Calculated properties

1. near-interface H interstitial in Al2O3/Si(001), 0.0 Å into the amorphous Al2O3 from interface 2, the lower (001) face of Si against Al2O3, bonded to 1 Si at charge +1, bonded to 1 Si at charge -1: HISS (remark: one site in one model; the same calculation in HSE06 missed its lab check) ε(+1/-1) − E_VBM, Si 0.40 eV
2. zinc-blende SiGe, hydrogen–oxygen complex (H_i–O_i), an ordered alloy, net spin 0 μB at charge +1 and 1 μB at charge 0, in a metastable form at charge +1: DFT (r2SCAN) (remark: one charge is never the lowest (negative U); such values missed their lab check) structural relaxation energy of the q = 0 state from the atomic positions of the q = +1 state 0.16 eV